Simulation summary

formula & system & theory & remark & energy relative to the wurtzite phase [meV per formula unit] \\
\hline
Ga-doped rocksalt Al₀.₇₅Sc₀.₂₅N with 25% of the cation sites substituted & cell and ions relaxed to zero stress, single Al₂₄Sc₁₂Ga₁₂N₄₈ SQS cell & HSE06 on r2SCAN+rVV10 geometries & the same calculation in r2SCAN+rVV10 missed its lab check & 301.9 \\
B3-type AlN with In at 16.7% cation-site occupancy & cell and ions relaxed to zero stress, single Al₄₀In₈N₄₈ SQS cell & r²SCAN & not checked against measurements & 53.1 \\
rock salt AlN with Sc on 41.7% of the cation sites & stress-free, one quasi-random Al28Sc20N48 cell & r²SCAN & the same calculation in r2SCAN+rVV10 missed its lab check & 127.0 \\
ZnO in the flat-layer P6_3/mmc-type hexagonal structure (planarity imposed), 58.3% of cation sites occupied by Mg & cell and ions relaxed to zero stress, single Mg₂₈Zn₂₀O₄₈ SQS cell & PBEsol & not checked against measurements & -0.5 \\
Y-doped rocksalt AlN with 41.7% of the cation sites substituted & cell and ions relaxed to zero stress, single Al₂₈Y₂₀N₄₈ SQS cell & HSE06 on r2SCAN+rVV10 geometries & the same calculation in r2SCAN+rVV10 missed its lab check & 231.7 \\
rock salt Al0.67Sc0.33N with Ga on 8.33% of the cation sites & stress-free, one quasi-random Al28Sc16Ga4N48 cell & r2SCAN+rVV10 & this method missed its lab check & 140.2 \\
B3-type AlN with Sb at 16.7% cation-site occupancy & cell and ions relaxed to zero stress, single Al₄₀Sb₈N₄₈ SQS cell & LDA & not checked against measurements & 7.6 \\
zinc blende GaN with Zn on 12.5% of the cation sites and Si on 12.5% of the cation sites & stress-free, one quasi-random Ga36Zn6Si6N48 cell & HSE06 on r2SCAN+rVV10 geometries & not checked against measurements & -23.3 \\